Computed values

AlAsN2O [Cc], (010) surface, 5.8 Å film
functional: SevenNet-0 (machine-learned potential)
E$_{surf}$: 1.45 J/m^2

trigonal Rb$_{2}$PdC$_{2}$ (rubidium palladium carbide) [P$\bar{3}$m1, trigonal], (11$\bar{2}$0) slab, 8.0 Å thin film
functional: PBE
remark: doubtful: it includes the strain energy of another functional's geometry
E$_{surf}$: 0.34 J/m^2

PbSnSb2 [R3m], (11-20) surface, 8.3 Å film
functional: PET-MAD-S 1.6 (machine-learned potential)
E$_{surf}$: 0.21 J/m^2

CoPtAl2 [Pmc21], (010) surface, 5.2 Å film
functional: LDA
remark: doubtful: it includes the strain energy of another functional's geometry
E$_{surf}$: 1.91 J/m^2

Ta2ZrN3 [P-62m], (10-10) surface, 13.7 Å film
functional: PBE
E$_{surf}$: 2.78 J/m^2

HfSnO4 [Cmmm], (100) surface, 6.8 Å film
functional: LDA
remark: doubtful: it includes the strain energy of another functional's geometry
E$_{surf}$: 1.13 J/m^2

orthorhombic LuSc$_{2}$N$_{3}$ (lutetium scandium nitride) [Immm, orthorhombic], (010) slab, 6.9 Å thin film
functional: PBEsol
remark: doubtful: it includes the strain energy of another functional's geometry
E$_{surf}$: 1.36 J/m^2

(010) monoclinic ordered In$_{0.25}$Ga$_{0.75}$As surface [Cm, monoclinic], 10.4 Å thin film
functional: PBE
E$_{surf}$: 0.42 J/m^2

orthorhombic Ni$_{2}$InSb (nickel indium antimonide) [Pmn2$_{1}$, orthorhombic], (100) slab, 7.6 Å thin film
functional: PBE
E$_{surf}$: 1.01 J/m^2

rhombohedral NaYbS$_{2}$ (sodium ytterbium sulfide) [R$\bar{3}$m, rhombohedral], (11$\bar{2}$0) slab, 3.9 Å thin film
functional: SevenNet-l3i5 (machine-learned potential)
E$_{surf}$: 0.54 J/m^2

Ti2N2O [Cmc21], (110) surface, 20.5 Å film
functional: SevenNet-0 (machine-learned potential)
E$_{surf}$: 0.90 J/m^2

(111) L12 FePd$_{3}$ surface, 4.4 Å thin film
functional: CHGNet 0.3.0 (machine-learned potential)
E$_{surf}$: 0.86 J/m^2

(010) orthorhombic ordered CaSn$_{0.5}$Ge$_{0.5}$ surface [Amm2, orthorhombic], 7.1 Å thin film
functional: PET-OMat-S (machine-learned potential)
E$_{surf}$: 0.76 J/m^2

trigonal Ti$_{2}$NbAl$_{3}$ intermetallic [P$\bar{3}$m1, trigonal], (10$\bar{1}$0) slab, 11.7 Å thin film
functional: PBEsol
E$_{surf}$: 2.08 J/m^2

(11$\bar{2}$0) hexagonal MoSiC$_{2}$ surface [P6$_{3}$mc, hexagonal], 6.2 Å thin film
functional: MACE-MPA-0 (machine-learned potential)
E$_{surf}$: 2.10 J/m^2

rhombohedral TiTaC (titanium tantalum carbide) [R3m, rhombohedral], (11$\bar{2}$0) slab, 4.6 Å thin film
functional: PBEsol
E$_{surf}$: 3.40 J/m^2

monoclinic Ni$_{3}$In$_{2}$Bi$_{2}$ intermetallic [C2/m, monoclinic], (001) slab, 15.4 Å thin film
functional: PBE
remark: doubtful: it includes the strain energy of another functional's geometry
E$_{surf}$: 0.53 J/m^2

tetragonal VCoNiSi$_{6}$ (vanadium cobalt nickel silicide) [I4mm, tetragonal], (100) slab, 3.6 Å thin film
functional: PBE
E$_{surf}$: 1.40 J/m^2

NiAs-type PtSn [P63/mmc], (11-20) surface, 8.2 Å film
functional: MACE-MPA-0 (machine-learned potential)
E$_{surf}$: 0.91 J/m^2

cubic Pd$_{3}$Li intermetallic [Pm$\bar{3}$m, cubic], (111) slab, 4.5 Å thin film
functional: LDA
remark: doubtful: it includes the strain energy of another functional's geometry
E$_{surf}$: 1.63 J/m^2

trigonal MgZn$_{5}$O$_{6}$ (magnesium zinc oxide) [P31m, trigonal], (10$\bar{1}$0) slab, 9.9 Å thin film
functional: PBE+D3(BJ)
remark: doubtful: it includes the strain energy of another functional's geometry
E$_{surf}$: 1.19 J/m^2

(010) orthorhombic Pb$_{2}$SnSiCGe$_{3}$ surface [Amm2, orthorhombic], 20.7 Å thin film
functional: PBE
remark: doubtful: it includes the strain energy of another functional's geometry
E$_{surf}$: 0.69 J/m^2

(11$\bar{2}$0) delafossite CoPdO$_{2}$ surface, 8.4 Å thin film
functional: PBE
E$_{surf}$: 1.56 J/m^2

(11$\bar{2}$0) hexagonal ordered Ta$_{0.5}$Nb$_{0.5}$C surface [P$\bar{6}$m2, hexagonal], 9.2 Å thin film
functional: r2SCAN
remark: doubtful: it includes the strain energy of another functional's geometry
E$_{surf}$: 2.41 J/m^2

(110) zinc blende InN surface, 7.1 Å thin film
functional: LDA
remark: doubtful: it includes the strain energy of another functional's geometry
E$_{surf}$: 1.59 J/m^2

cubic NdB$_{6}$ (neodymium boride) [Pm$\bar{3}$m, cubic], (110) slab, 8.7 Å thin film
functional: SevenNet-l3i5 (machine-learned potential)
E$_{surf}$: 2.24 J/m^2

orthorhombic Ta$_{2}$Mo intermetallic [Fmmm, orthorhombic], (001) slab, 13.6 Å thin film
functional: PBEsol
remark: doubtful: it includes the strain energy of another functional's geometry
E$_{surf}$: 2.76 J/m^2

orthorhombic ScGaAlN$_{3}$ (scandium gallium aluminum nitride) [Imm2, orthorhombic], (010) slab, 4.3 Å thin film
functional: MACE-MPA-0 (machine-learned potential)
E$_{surf}$: 0.89 J/m^2

CaCrO4 [I41/amd], (110) surface, 13.0 Å film
functional: PET-OMat-S (machine-learned potential)
E$_{surf}$: 0.41 J/m^2

(11$\bar{2}$0) rhombohedral ordered SnS$_{0.5}$Se$_{0.5}$ surface [R$\bar{3}$m, rhombohedral], 4.1 Å thin film
functional: PET-MAD-S 1.6 (machine-learned potential)
E$_{surf}$: 0.12 J/m^2

InAlSb2 [P3m1], (11-20) surface, 11.2 Å film
functional: LDA
remark: doubtful: it includes the strain energy of another functional's geometry
E$_{surf}$: 0.52 J/m^2

(110) fcc Cu surface, 6.3 Å thin film
functional: LDA
remark: doubtful: it includes the strain energy of another functional's geometry
E$_{surf}$: 2.04 J/m^2
experiment: Cu (Fm-3m): mean surface energy 1.67 J/m² (solid-vapour, used for boundary data at 1065 C)